DFT results

DFT (PBEsol) run on Y2SSeH2 in P-3m1 finished: bulk modulus = 94 GPa
mBEEF run on Hf4Ti2CN5 in P3m1, V_C^0, cell size N_atoms = 48 finished: density of states within about 0.4 eV of the Fermi level = 0.329 states/eV per atom
r2SCAN-L run on chalcopyrite ZnGeAs2 in I-42d, Pb substituting for Ge, 1 in 10 (remark: doubtful: it includes the strain energy of another functional's geometry) finished: substitution energy = 0.6 eV
DFT (r2SCAN) run on rhombohedral Y2Fe17N3, V_Fe^0 (site 2 of 4), cell size N_atoms = 44 finished: mean outward shift of the defect site's first shell of neighbours = -0.040 Å, largest shift of a host atom = 0.113 Å